Calculations on tetragonal Hf4CN3 (P4/mmm) with r2SCAN+rVV10 yield a density of states within about 0.4 eV of the Fermi level of 0.256 states/eV per atom. With r2SCAN meta-GGA, we obtain for cubic LiCu3MnSe4 (P-43m) a density of states within about 0.4 eV of the Fermi level of 0.445 states/eV per atom, a spin polarisation near the Fermi level of 69.91 % and a largest spin moment on one atom of 3.598 μB. With r2SCAN meta-GGA, we obtain for substitutional cerium on the hafnium site (CeHf) in delta-HfN (substituted fraction x = 1/16) a density of states within about 0.4 eV of the Fermi level of 0.336 states/eV per atom. Calculations on a neutral lead self-interstitial (Pb(i)) in trigonal IrCoPbO6 (P312) (periodic cell with 27 atoms) with HSE06 hybrid DFT yield a density of states within about 0.4 eV of the Fermi level of 0.217 states/eV per atom. Calculations on a neutral nickel vacancy (VNi) in rhombohedral IrNi3Si4 (R3) (periodic cell with 32 atoms) with r2SCAN meta-GGA yield a density of states within about 0.4 eV of the Fermi level of 0.282 states/eV per atom. With optB88-vdW, we obtain for monoclinic Hf4RhPd3 (Pm) a density of states within about 0.4 eV of the Fermi level of 0.763 states/eV per atom. Calculations on a neutral chromium vacancy (VCr) (site 1 of 2) in orthorhombic CrIr2Rh (Amm2) (periodic cell with 32 atoms) with r2SCAN+rVV10 yield a density of states within about 0.4 eV of the Fermi level of 0.913 states/eV per atom, a spin polarisation near the Fermi level of 29.94 %, a net spin moment of the cell of 8.067 μB and a largest spin moment on one atom of 2.441 μB. With DFT (PBEsol), we obtain for substitutional scandium on the iron site (ScFe) in orthorhombic FeB (Cmcm) (substituted fraction x = 1/12) a density of states within about 0.4 eV of the Fermi level of 0.710 states/eV per atom, a spin polarisation near the Fermi level of -40.36 %, a net spin moment of the cell of 10.21 μB and a largest spin moment on one atom of 1.181 μB. With DFT (PBEsol), we obtain for S substituting for O in Y5Ge3O (P63/mcm) (1 in 4) a density of states within about 0.4 eV of the Fermi level of 0.438 states/eV per atom. With r2SCAN+rVV10, we obtain for cubic Pd7Al (Fm-3m) a density of states within about 0.4 eV of the Fermi level of 1.112 states/eV per atom. With r2SCAN meta-GGA, we obtain for substitutional gallium on the tin site (GaSn) in monoclinic La3SnO3 (C2/m) (substituted fraction x = 1/4) (remark: doubtful: the average over energy may be far from the value at the Fermi level itself, and can even change the other way) a density of states within about 0.4 eV of the Fermi level of 0.202 states/eV per atom. Calculations on Ga substituting for Sn in ScPt2Sn (P63/mmc) (1 in 8) with DFT (PBEsol) yield a density of states within about 0.4 eV of the Fermi level of 0.448 states/eV per atom. With HSE06 hybrid DFT, we obtain for Sc substituting for U (site 1 of 4) in U4B3C5 (Pmm2) (12.5% Sc) a density of states within about 0.4 eV of the Fermi level of 0.541 states/eV per atom. Calculations on substitutional zinc on the tin site (ZnSn) (4-fold site) in orthorhombic La2Pd4Sn3Ge (C222) (substituted fraction x = 1/9) with DFT (PBEsol) yield a density of states within about 0.4 eV of the Fermi level of 0.581 states/eV per atom. With HSE06 hybrid DFT, we obtain for substitutional antimony on the tungsten site (SbW) in hexagonal NbW3CN3 (P-6m2) (substituted fraction x = 1/9) a density of states within about 0.4 eV of the Fermi level of 0.245 states/eV per atom. Calculations on substitutional aluminum on the nickel site (AlNi) in β1-Ni3Si (substituted fraction x = 1/24) with optB86b-vdW yield a density of states within about 0.4 eV of the Fermi level of 0.485 states/eV per atom. Calculations on a neutral selenium-on-bromine antisite (SeBr) in triclinic AuSe6Br2 (P-1) (periodic cell with 27 atoms) with HSE06+D3(BJ) (remark: doubtful: the average over energy may be far from the value at the Fermi level itself, and can even change the other way) yield a density of states within about 0.4 eV of the Fermi level of 0.245 states/eV per atom. With LDA (VWN), we obtain for tetragonal Mn3B2 (P4/mbm) a density of states within about 0.4 eV of the Fermi level of 0.985 states/eV per atom, a spin polarisation near the Fermi level of 29.27 % and a largest spin moment on one atom of 1.325 μB. Calculations on Hf substituting for Y in Y2Pd6P3 (P31m) (1 in 6) with r2SCAN+SOC yield a density of states within about 0.4 eV of the Fermi level of 0.431 states/eV per atom. With optB88-vdW, we obtain for a neutral V-on-Cr antisite (14-fold site) in V2Cr3 (I4/mmm) (25-atom cell) a density of states within about 0.4 eV of the Fermi level of 0.867 states/eV per atom. Calculations on a neutral scandium-on-aluminum antisite (ScAl) in rhombohedral Sc2Pt3Al (R-3m) (periodic cell with 24 atoms) with r2SCAN+rVV10 yield a density of states within about 0.4 eV of the Fermi level of 0.530 states/eV per atom. Calculations on a neutral tantalum vacancy (VTa) (site 1 of 4) in cubic Ta15Ru (Pm-3m) (periodic cell with 32 atoms) with DFT (PBEsol) yield a density of states within about 0.4 eV of the Fermi level of 1.111 states/eV per atom. With DFT (PBEsol), we obtain for Pb substituting for Ge (site 3 of 3) in Rh4Ge3Si (Pm) (1 in 12) a density of states within about 0.4 eV of the Fermi level of 0.435 states/eV per atom. With r2SCAN+rVV10, we obtain for trigonal Co2AlSi2 (P-3m1) a density of states within about 0.4 eV of the Fermi level of 0.315 states/eV per atom.